First-principles data

formula	space group	case	theory	remark	result
wurtzite AlN with Li on 8.33% of the cation sites and Hf on 16.7% of the cation sites	-	stress-free, one quasi-random Al36Hf8Li4N48 cell	r2SCAN+rVV10	-	volumetric mass density 4.821 g/cm^3; effective polar phonon frequency perpendicular to c 604 cm-1; effective polar phonon frequency for E ∥ c 521 cm-1
ligand-exchange pathway from SnCl₄ + BH₃ to SnHCl₃ + BH₂Cl in the gas phase	-	-	PBE0-D3(BJ)//ωB97X-D3(BJ)	not checked against measurements	enthalpy change of the reaction at 298 K -34.0 kJ/mol
gas-phase silylation Cu(hfac)(vtms) + SiH4 → Cu(SiH3)(vtms) + Hhfac	-	Hhfac: hexafluoroacetylacetone (enol), hfac: hexafluoroacetylacetonate, vtms: vinyltrimethylsilane, SiC5H12	PW6B95-D3(BJ)//ωB97X-D3(BJ)	not checked against measurements	enthalpy change of the reaction at 298 K 140.6 kJ/mol
polar dissociation of an isolated AsOF₂ molecule to AsF₂⁺ and O⁻ by electron impact	-	-	r2SCAN-D4//ωB97X-D3(BJ)	not checked against measurements	0 K thermochemical threshold energy 11.27 eV
alpha-quartz SiO2	P3221	interstitial B, charge +3, C2 symmetry, local vibrational mode: the 4th highest of 4, in a phonon gap	r2SCAN	its lab check passed, but had no case like this; may lie within the host's longitudinal optical band	harmonic wavenumber 893 cm-1; ω_harm (defect B: ¹¹B → ¹⁰B) 912 cm-1
HfZrO4	Cmmm	Si on Zr's site, with the pure elements as reservoirs	r2SCAN with HSE06 band edges	not checked against measurements	formation energy (EF = Eg/2) 4.24 eV; lowest-formation-energy charge state at midgap 0.00 e
the reaction SiHCH3* → CH3* + SiH* on Si-terminated tetragonal WSi2(112)	-	-	rev-vdW-DF2	not checked against measurements	ΔEr (each adsorbed species calculated separately) -0.24 eV
wurtzite Al0.75Sc0.25N with Y on 16.7% of the cation sites	-	(0001) film at -3% biaxial strain, one quasi-random Al28Sc12Y8N48 cell, single domain	PBEsol	not checked against measurements	piezoelectric stress coefficient e33 1.82 C m⁻²; piezoelectric stress coefficient e31 -0.79 C m⁻²; piezoelectric stress coefficient e15 -0.57 C m⁻²; effective piezoelectric stress coefficient e31,f of a clamped film -1.83 C m⁻²
isolated Mg⁰–Mg⁰ atom pair	-	lowest potential curve found, separated-atom asymptote set to zero	scalar-relativistic r2SCAN	not checked against measurements	interatomic potential at 0.8 Å 98.09 eV; interatomic potential at 0.9 Å 61.50 eV; interatomic potential at 1 Å 40.46 eV; interatomic potential at 1.1 Å 28.01 eV; interatomic potential at 1.2 Å 20.37 eV; interatomic potential at 1.3 Å 15.45 eV
the gas-phase dissociative electron attachment e⁻ + SO2F2 → SO2F⁻ + F	-	-	CCSD(T)//ωB97X-D3(BJ)	not checked against measurements	0 K thermochemical threshold energy 0.66 eV
InP	-	vacant indium site, charge -1, spin 1, about C2v symmetry, nucleus: P with 4 In at 2.56 to 2.57 Å, 4.08 Å from the atom with the most spin, mean of 2 alike	DD-PBE0 on HSE06 geometries	a lower, rearranged state exists; the ground state is unsure	spin density integrated over the atom's Voronoi cell 0.043 electrons
an O vacancy near the interface of HfO2 on Si(001)	-	6.5 Å into the amorphous HfO2 from interface 1, the upper (001) face of Si against HfO2, at a site bonded to 3 Hf	TASK	one site in one model; a lower structure may be missing; the same calculation in HSE06 missed its lab check	(+2/+1) charge transition level above the Si VBM 0.68 eV
hexagonal La2O3	P-3m1	C on La's site	DD-RSH-CAM	-	closest carbon–oxygen distance, charge state +1 1.28 angstrom; displacement of C from the lattice site in charge state +1 0.84 angstrom; closest carbon–oxygen distance, charge state -1 1.27 angstrom; displacement of C from the lattice site in charge state -1 1.73 angstrom
Cl adsorbed on clean Cu(110), coverage 2.8 nm⁻²	-	removal of one surface atom as Cu(g), periodic surface cell, 0.72 nm² in area	RPBE//r2SCAN+rVV10	not checked against measurements; an upper bound	energy of removal at the most favourable site found, using surface ligands where any are needed 3.29 eV
gas-phase dissociative electron attachment e⁻ + Sr(allyl)2 → Sr(allyl)⁻ + allyl	-	-	CCSD(T)//ωB97X-D3(BJ)	not checked against measurements	0 K thermochemical threshold energy 1.47 eV
CH₂OH* dissociation to HCHO* + H* at the (111) surface of nickel	-	-	RPBE//rev-vdW-DF2	-	activation energy from the adsorbed reactant 0.75 eV
amorphous In-Ga oxide (In:Ga = 1:2)	-	In atom (neighbours O at 2.10, 2.14, 2.19, 2.23, 2.28 and 2.41 Å; H at 2.05 Å; nearest metal Ga at 3.13 Å; 2.05 Å from the defect) at an O vacancy holding two H (charge +1; as two H on metals; the missing O was bonded to 1 In and 2 Ga; nearest metals Ga at 1.8 Å, In at 2.4 Å, In at 3.1 Å, Ga at 3.3 Å and Ga at 3.4 Å)	HSE06 on r2SCAN geometries	a learned potential made the glass; this method's Ga and In couplings were 30 to 70% too small in two measured radicals; the isotropic part lacks core polarization; this form is never the stable one in HSE06	¹¹⁵In hyperfine tensor average (Axx + Ayy + Azz)/3 -100 MHz; principal ¹¹⁵In hyperfine coupling constant of least magnitude -76.0 MHz; ¹¹⁵In hyperfine coupling tensor principal component (intermediate in magnitude) -107 MHz; strongest principal hyperfine coupling to the indium-115 nucleus -118 MHz
isolated Cr atom on defective free-standing ML 1T-ZrS₂ (one V_S, upper S sublayer)	-	at the site where it settles coming from above	r2SCAN+rVV10	-	Cr Bader charge 0.92 e; Hirshfeld-partitioned spin magnetization on Cr 3.64 μ_B; spin moment of the whole cell (N↑ − N↓) 2 μ_B; shortest Cr-S distance 2.30 angstrom; shortest Cr-Zr distance 2.97 angstrom
CoSi₂(111) (bare, Si-Co-Si termination)	-	N atom (bonded to 2 H, and to Si and Co of the surface) of intact adsorbed NH2, coverage = 0.91/nm2	PBEsol ΔSCF on r2SCAN+rVV10 geometries	its lab check passed, but had no case like this	BE(N 1s) relative to the Fermi edge with single-line experimental calibration 398.83 eV
the gas-phase ligand exchange SnCl4 + SiH3N(CH3)2 → Sn(N(CH3)2)Cl3 + SiH3Cl	-	-	ωB97M-V//ωB97X-D3(BJ)	-	Eckart tunnelling factor κ at 100 °C for the highest TS 1; Eckart tunnelling factor κ at 200 °C for the highest TS 1; Eckart tunnelling factor κ at 300 °C for the highest TS 1; Eckart tunnelling factor κ at 400 °C for the highest TS 1
RhAl	#221	V_Al–F complex, F coordination: 8 Rh + 6 Al	PBEsol on rescaled r2SCAN geometries	not checked against measurements	interstitial F–vacancy binding energy without zero-point correction (positive = attractive) 1.76 eV; trapping energy of interstitial fluorine at the vacancy (positive if trapping is favourable, including r2SCAN zero-point energy) 1.80 eV
amorphous oxide with a metal composition of In:Ga:Zn = 2:1:1	-	O atom (bonded to 1 In, 1 Ga and 2 Zn; 3.38 Å from the defect) at an O vacancy (charge 0; the missing O was bonded to 2 In and 1 Ga; nearest metals Ga at 1.6 Å, In at 1.9 Å, In at 2.6 Å, Zn at 2.7 Å and Zn at 2.9 Å)	r2SCAN	not checked against measurements; a learned potential made the glass; with the core hole its sign may differ	initial-state O 1s core-level shift (CLS) from the mean O binding energy in the defect-free film -0.11 eV; O 1s BE shift (initial state only, same atom, defective minus pristine) -0.07 eV
bare monoclinic HfO2(-111)	-	etch step *HfCl + HCl(g) → *HfCl-Cl + H (on 1 O) (HCl splitting its H-Cl bond; once the site has reacted with 1 HCl), 1.31 nm² cell	rev-vdW-DF2//r2SCAN+rVV10	not checked against measurements; a higher saddle may lie on the way; a lower path may exist; the saddle covers only a later part of the step	activation barrier relative to the initial state 0.44 eV; saddle-point energy relative to the separated reactants -0.53 eV
the reaction Ru(EtCp)2* → Ru(cyclo[C(CHCH3)CHCHCHCH])(EtCp)* + H* on Al-terminated RuAl(100)	-	-	r2SCAN+rVV10//rev-vdW-DF2	this method puts whole depositions too far uphill; a bond is so stretched that an adsorbate may be little more than its pieces	ΔEr (each adsorbed species calculated separately) -0.60 eV